interstitial C at the Σ5 (310)[001] STGB in CaF2-type CoSi2 (solute coverage of one atom per 0.89 nm²) was studied in GGA-PBEsol (remark: not checked against measurements; it's nearly two separate defects in one place), where its segregation energy from its most stable form, which pushes one Co off its site into an interstice, in bulk CoSi2 (negative if bound) (most stable site) equals -1.03 eV.